DFT results

At the r2SCAN level, a (001) slab of silver palladium fluoride Ag2PdF6 (space group P4_2/mnm) (Ag termination above 2 F, from the bulk band edges) shows an ionization energy of 6.21 eV.